Simulation summary

formula; case; functional; remark; segregation energy relative to the film center (negative = favorable) [eV per Al]
free-standing (111) slab of polar orthorhombic (Pca21) HfO₂ with 6 cation layers; polar axis c, with 1 × (OH⁻ added on the positive face and H⁺ added on the negative face), doped with 1 Al for Hf and 1 interstitial H per 45 Å² cell, dopants in the outermost cation layer at the polarization's negative face; r²SCAN on r²SCAN+rVV10 geometries; "the same calculation in r2SCAN+rVV10 missed its lab check; includes a lasting rearrangement of the host"; -1.220